Simulation summary

Th2HfTaON5 (Pc) by r2SCAN => E_f -2.12 eV per atom
TiTa2N3 (P6_3/mmc) by r2SCAN => E_f -1.50 eV per atom
Sc5Te8 (C2/m) by r2SCAN+rVV10 => E_f -1.36 eV per atom
MgPtSi (P-62m) by r2SCAN => E_f -0.72 eV per atom
La3WO7 (P2_1/m) by r2SCAN+U => E_f -3.37 eV per atom
alpha-cadmium diphosphide by r2SCANh => E_f -0.22 eV per atom
AgAlGe2S4 (P2_1/c) by r2SCAN+rVV10 => E_f -0.53 eV per atom
Ni5Pt4 (C2/m) by r2SCAN => E_f -0.09 eV per atom